Calculated properties

* Li$_2$Ti$_3$Pd$_2$CuIn$_3$ (I$\bar{4}$m2): HSEsol formation energy from the elements -0.41 eV atom⁻¹
* Al$_9$O$_{12}$(NO$_2$)F$_2$ (P$\bar{1}$): r2SCAN+rVV10 formation energy from the elements -3.07 eV atom⁻¹
* BaLa$_2$Hf(BO$_3$)$_4$ (P$\bar{1}$): r²SCAN formation energy from the elements -3.22 eV atom⁻¹
* ZnGaAl2 (P4/mmm): vdW-DF-cx formation energy from the elements 0.04 eV atom⁻¹